K2MnPdCl6 [P21/m]
functional: r²SCAN+U
maximum local magnetic moment: 4.40 Bohr magnetons
magnetisation μ_0M: 0.00 T
energy of the lowest non-ferromagnetic order relative to the ferromagnetic state: -70 meV per magnetic atom

MoRuP [P-62m]
functional: r²SCAN
remark: the magnetic order is undecided
maximum local magnetic moment: 0.40 Bohr magnetons
magnetisation μ_0M: 0.07 T
magnitude of the spin polarization at the Fermi level: 22 %
energy of the lowest non-ferromagnetic order relative to the ferromagnetic state: -1 meV per magnetic atom

CuFe2TiO6 [P1]
functional: r²SCAN+U
maximum local magnetic moment: 3.92 Bohr magnetons
magnetisation μ_0M: 1.02 T
energy of the lowest non-ferromagnetic order relative to the ferromagnetic state: 3.4 meV per magnetic atom

KFePdF6 [P4mm]
functional: HSE
maximum local magnetic moment: 3.98 Bohr magnetons
magnetisation μ_0M: 0.00 T

Sr2La7Fe2N9 [I4/mmm]
functional: r²SCAN
maximum local magnetic moment: 2.55 Bohr magnetons
magnetisation μ_0M: 0.00 T
magnitude of the spin polarization at the Fermi level: 0.0 %
energy of the lowest non-ferromagnetic order relative to the ferromagnetic state: -4 meV per magnetic atom

LiY2Tl [Fm-3m]
functional: r²SCAN
maximum local magnetic moment: 0.11 Bohr magnetons
magnetisation μ_0M: 0.05 T
magnitude of the spin polarization at the Fermi level: 36 %
energy of the lowest non-ferromagnetic order relative to the ferromagnetic state: 3 meV per magnetic atom

quadruple perovskite GdCu3Fe4O12
functional: r²SCAN+U
maximum local magnetic moment: 6.94 Bohr magnetons

LaScSb [I4/mmm]
functional: r²SCAN
maximum local magnetic moment: 0.66 Bohr magnetons
magnetisation μ_0M: 0.24 T
magnitude of the spin polarization at the Fermi level: 28 %
energy of the lowest non-ferromagnetic order relative to the ferromagnetic state: 7 meV per magnetic atom

Mn2Fe3NiAs2 [Amm2]
functional: r²SCAN
remark: the magnetic order is undecided
maximum local magnetic moment: 3.79 Bohr magnetons
magnetisation μ_0M: 0.93 T
magnitude of the spin polarization at the Fermi level: 17 %
energy of the lowest non-ferromagnetic order relative to the ferromagnetic state: -32 meV per magnetic atom

SnRuF8 [P4/mmm]
functional: r²SCAN
maximum local magnetic moment: 1.62 Bohr magnetons
magnetisation μ_0M: 0.26 T
magnitude of the spin polarization at the Fermi level: 53 %
energy of the lowest non-ferromagnetic order relative to the ferromagnetic state: 0.0 meV per magnetic atom

CrThS3 [Pnma]
functional: GGA-PBEsol
maximum local magnetic moment: 2.63 Bohr magnetons
magnetisation μ_0M: 0.00 T
magnitude of the spin polarization at the Fermi level: 0.0 %
energy of the lowest non-ferromagnetic order relative to the ferromagnetic state: -67 meV per magnetic atom

K2FeF5 [C2/m]
functional: r²SCAN+U
maximum local magnetic moment: 4.03 Bohr magnetons
magnetisation μ_0M: 0.00 T
energy of the lowest non-ferromagnetic order relative to the ferromagnetic state: -39 meV per magnetic atom
experimental value: K2FeF5 (Pna21): ordered moment = 3 μB (for Fe, neutron diffraction)

Th3PaO8 [I4/mmm]
functional: r²SCAN
remark: the magnetic order is undecided
maximum local magnetic moment: 0.76 Bohr magnetons
magnetisation μ_0M: 0.07 T
energy of the lowest non-ferromagnetic order relative to the ferromagnetic state: 0.0 meV per magnetic atom

Co2AlB [Fm-3m]
functional: r²SCAN
maximum local magnetic moment: 0.42 Bohr magnetons
magnetisation μ_0M: 0.00 T
magnitude of the spin polarization at the Fermi level: 0.0 %
energy of the lowest non-ferromagnetic order relative to the ferromagnetic state: -12 meV per magnetic atom

Eu2OsH6 [Fm-3m]
functional: r²SCAN
maximum local magnetic moment: 6.77 Bohr magnetons
magnetisation μ_0M: 1.55 T
energy of the lowest non-ferromagnetic order relative to the ferromagnetic state: 16 meV per magnetic atom

perovskite SrVO3
functional: r²SCAN+U
maximum local magnetic moment: 0.87 Bohr magnetons
magnetisation μ_0M: 0.21 T
magnitude of the spin polarization at the Fermi level: 100 %
energy of the lowest non-ferromagnetic order relative to the ferromagnetic state: 5.8 meV per magnetic atom